Computed values

Within DFT (r2SCAN), Cl substituting for S (site 2 of 4) in TaNbW2S8 (P-6m2) (1 in 24) is found to have a density of states within about 0.4 eV of the Fermi level of 0.415 states/eV per atom.
Ni substituting for Ru in RuPd7 (Fm-3m) (1 in 4) was studied in HISS, where its density of states within about 0.4 eV of the Fermi level equals 0.980 states/eV per atom.
Within rVV10, a neutral Nb-on-Te antisite in Nb2Te (P4/nmm) (24-atom cell) is found to have a density of states within about 0.4 eV of the Fermi level of 0.736 states/eV per atom.
Within DFT (r2SCAN), Ir substituting for Co in ScRu2CoGa4 (R-3m) (1 in 4) is found to have a density of states within about 0.4 eV of the Fermi level of 0.367 states/eV per atom.